DFT results

crystal, system, method, remark, Q_Bader of N (ground state) [e], "final-state Bader charge of N, including the core-hole charge [e]"
β-Si3N4(0001) surface with 6.0 NH2 and 6.0 NH groups per nm², "surface N atom (bonded to 2 Si, and to Zn of the adsorbate; 1.4 Å below the adsorbate-free surface's top heavy atom) beside the adsorbed product of the step N-H* + ZnEt2 → N-ZnEt* + C2H6, coverage 0.67 per nm²", r²SCAN on r²SCAN+rVV10 geometries, the product may have lower forms, -2.14, -1.63